First-principles data

According to HSE06 hybrid DFT, a 2D slab of CrBiS4 (remark: doubtful: this k-mesh is coarse for a metal) has a work function of 6.81 eV. According to DFT (PBEsol), a 2D slab of TaMoS2Se2 (uniaxial strain of +4% parallel to the shortest primitive vector, no Poisson relaxation) (remark: doubtful) has a work function of 5.90 eV. At the r2SCAN meta-GGA level, a sheet of GeSeTe (-0.5% biaxial strain in its plane) (remark: doubtful) shows a work function of 5.31 eV. At the WC level, a 2D slab of MoReSe4 (uniaxial Δa/a_0 = -0.5%, with a the shortest lattice vector) shows a work function of 4.58 eV. According to HSEsol, a 2D slab of SnTiS2Se2 (remark: doubtful: this k-mesh is coarse for a metal) has a work function of 5.98 eV. According to DFT (PBEsol), a sheet of TaSSe (remark: doubtful) has a work function of 5.76 eV. At the DFT (PBEsol) level, a sheet of TiSn3Se8 (+1.5% uniaxial strain in its plane, at right angles to a shortest lattice vector) shows a work function of 5.74 eV. According to rSCAN, a 2D slab of TaS2 (tantalum disulfide) (in-plane uniaxial ε = +2.4%, ⊥ shortest lattice translation) has a work function of 6.16 eV.